Simulation summary

Within optB86b-vdW on r2SCAN geometries, Ag in solid solution in vanadium nitride (VN) (P-6m2) (rich limits set by the pure elements or spontaneous vacancies, ignoring other compounds) (remark: the same calculation in r2SCAN missed its lab check; this route is in doubt) is found to have an activation energy for V-vacancy-mediated diffusion at equilibrium under V-rich conditions, referenced to the most stable site of 7.03 eV, an equilibrium activation energy for diffusion by the N vacancy mechanism, relative to its most stable site (V-rich limit) of 5.75 eV, an equilibrium activation energy for diffusion by the V vacancy mechanism, relative to its most stable site (N-rich limit) of 4.30 eV and an activation energy for N-vacancy-mediated diffusion at equilibrium under N-rich conditions, referenced to the most stable site of 13.96 eV.